Calculated properties

monoclinic CaTiP2O8 (space group C2/m) by DFT (r2SCAN) => minimum distance from P to its nearest neighbors 1.496 Å, distance from phosphorus to the furthest atom in its first coordination sphere 1.555 Å